## (001) silicon with a nitrided SiO2 dielectric, regular Si-Si bond with added H (charge -1; 1.2 Å into the Si from the interface; nearest its centre are H at 0.5 Å, Si at 2.0 Å and O at 2.5 Å) in a stack
PBEsol on HSE06 geometries results
remark: atoms' shifts narrowly missed their lab check; one small model of the interface; atoms move off their sites
defect-induced N 1s core-level binding-energy shift without final-state effects, for an individual atom 3.1 Å from the defect centre: -0.44 eV
defect-induced Si 2p core-level binding-energy shift without final-state effects, for an individual atom 3.2 Å from the defect centre: -0.38 eV
initial-state contribution to the defect-induced Si 2p binding-energy shift ΔEB, averaged over 2 atoms 3.3 Å from the defect center (algebraically lower of 2 distinct shifts at that distance): -0.35 eV
initial-state contribution to the defect-induced Si 2p binding-energy shift ΔEB, averaged over 2 atoms 3.3 Å from the defect center (algebraically higher of 2 distinct shifts at that distance): -0.23 eV
defect-induced Si 2p core-level binding-energy shift without final-state effects, for an individual atom 3.4 Å from the defect centre: -0.24 eV
defect-induced Si 2p core-level binding-energy shift without final-state effects, for an individual atom 4.5 Å from the defect centre: -0.38 eV